According to r²SCAN+rVV10, As2Te3 (P21/c) has a magnetic moment per atom of 0.0 Bohr magnetons per atom.
At the r²SCAN+U level, VCa3O4 (#139) shows a magnetic moment per atom of 0.0 Bohr magnetons per atom.
According to DFT-HSE06, AlGeSi2Te (#166) has a theoretical band gap of 1.4 eV.
At the r²SCAN+rVV10 level, CrCuPbS3 (#63) shows an atomic volume of 18 Å³/atom.
At the r²SCAN, from the optical spectrum level, Al2PtPd2Mg (#26) shows a plasma frequency of the conduction electrons of 6.28 eV.
According to r²SCAN+rVV10 with the gap of HSE06, with independent particles, InSb3O6 (#4) has an imaginary refractive index k of the film at 193 nm of 1.11 and a film RI at 193 nm of 2.15.
At the DFT-r2SCAN level, ZnSi2B12 (#62) shows a volumetric mass density of 2.98 g cm⁻³ and a cohesive energy per atom of 5.71 eV/atom.
At the DFT-r2SCAN level, titanium(III) oxyfluoride (TiOF) (#123) shows a volumetric mass density of 4.29 g cm⁻³, a decomposition energy (negative if stable) of 0 meV atom⁻¹, a cohesive energy per atom of 6.18 eV/atom and a total DOS at the Fermi energy of 0.38 per eV per atom. Experiment gives TiOF (rutile, P42/mnm) a density of 4.22 g/cm³ (X-ray density, X-ray cell).